First-principles data

BiReO4(OH)2 (P1, #1) was studied in r2SCAN shifted to the HSE06 gap, where its onset of direct absorption at 1 per μm equals 3.48 eV, its computed onset above band gap equals 0.03 eV, its onset of direct absorption at 10 per μm equals 3.73 eV, its direct absorption at 589 nm equals 0.00 per μm and its efficiency of an ideal solar cell 0.5 μm thick by direct absorption equals 1.3 %.
RbPuGeS4 (P-1) was studied in r2SCAN+rVV10 shifted to the HSE06 gap, where its onset of direct absorption at 1 per μm equals 2.89 eV, its computed onset above band gap equals 0.02 eV, its onset of direct absorption at 10 per μm equals 4.52 eV, its direct absorption at 589 nm equals 0.00 per μm and its efficiency of an ideal solar cell 0.5 μm thick by direct absorption equals 5.7 %.
Within r2SCAN+U shifted to the HSE06 gap, Na2YMnO4 (C2/c, #15) is found to have an onset of direct absorption at 1 per μm of 3.91 eV, a computed onset above band gap of 0.07 eV, an onset of direct absorption at 10 per μm of 4.09 eV, a direct absorption at 589 nm of 0.00 per μm and an efficiency of an ideal solar cell 0.5 μm thick by direct absorption of 0.1 %.
Within r2SCAN+rVV10 shifted to the HSE06 gap, BaPb2O2S (P2_1/m, #11) is found to have an onset of direct absorption at 1 per μm of 3.18 eV, a computed onset above band gap of 0.15 eV, an onset of direct absorption at 10 per μm of 3.43 eV, a direct absorption at 589 nm of 0.00 per μm and an efficiency of an ideal solar cell 0.5 μm thick by direct absorption of 2.7 %.
Within r2SCAN+rVV10 shifted to the HSE06 gap, RbSrI2Br (P4/mmm, #123) is found to have an onset of direct absorption at 1 per μm of 4.79 eV, a computed onset above band gap of 0.34 eV, an onset of direct absorption at 10 per μm of 5.49 eV, a direct absorption at 589 nm of 0.00 per μm and an efficiency of an ideal solar cell 0.5 μm thick by direct absorption of 0.0 %.
Within r2SCAN shifted to the HSE06 gap, AgGaSiS4 (I-4) is found to have an onset of direct absorption at 1 per μm of 3.91 eV, a computed onset above band gap of 0.35 eV, an onset of direct absorption at 10 per μm of 4.07 eV, a direct absorption at 589 nm of 0.00 per μm and an efficiency of an ideal solar cell 0.5 μm thick by direct absorption of 0.1 %.
DyMn2O5 (Pbam) was studied in r2SCAN+U shifted to the HSE06 gap (remark: 4f levels left out), where its onset of direct absorption at 1 per μm equals 3.39 eV, its computed onset above band gap equals 0.32 eV, its onset of direct absorption at 10 per μm equals 3.70 eV, its direct absorption at 589 nm equals 0.00 per μm and its efficiency of an ideal solar cell 0.5 μm thick by direct absorption equals 2.1 %.
Within r2SCAN shifted to the HSE06 gap, Ba3LaRhO6 (R-3c, #167) is found to have an onset of direct absorption at 1 per μm of 3.62 eV, a computed onset above band gap of 0.08 eV, an onset of direct absorption at 10 per μm of 5.16 eV, a direct absorption at 589 nm of 0.00 per μm and an efficiency of an ideal solar cell 0.5 μm thick by direct absorption of 0.7 %.
C3H9Br2N (P2_1/c, #14) was studied in r2SCAN+rVV10 shifted to the HSE06 gap, where its onset of direct absorption at 1 per μm equals 5.78 eV, its computed onset above band gap equals 0.06 eV, its onset of direct absorption at 10 per μm equals 5.86 eV, its direct absorption at 589 nm equals 0.00 per μm and its efficiency of an ideal solar cell 0.5 μm thick by direct absorption equals 0.0 %.
Cs3FeBr5 (I4/mcm) was studied in r2SCAN+U+rVV10 shifted to the HSE06 gap, where its onset of direct absorption at 1 per μm equals 3.85 eV, its computed onset above band gap equals 0.35 eV, its onset of direct absorption at 10 per μm equals 5.35 eV, its direct absorption at 589 nm equals 0.00 per μm and its efficiency of an ideal solar cell 0.5 μm thick by direct absorption equals 0.2 %.
C3H12N12O2 (P-1, #2) was studied in r2SCAN+rVV10 shifted to the HSE06 gap, where its onset of direct absorption at 1 per μm equals 4.56 eV, its computed onset above band gap equals 0.03 eV, its onset of direct absorption at 10 per μm equals 4.69 eV, its direct absorption at 589 nm equals 0.00 per μm and its efficiency of an ideal solar cell 0.5 μm thick by direct absorption equals 0.0 %.
Within r2SCAN+rVV10 shifted to the HSE06 gap, C5H9NO2 (P2_12_12_1, #19) is found to have an onset of direct absorption at 1 per μm of 6.90 eV, a computed onset above band gap of 0.08 eV, an onset of direct absorption at 10 per μm of 7.67 eV, a direct absorption at 589 nm of 0.00 per μm and an efficiency of an ideal solar cell 0.5 μm thick by direct absorption of 0.0 %.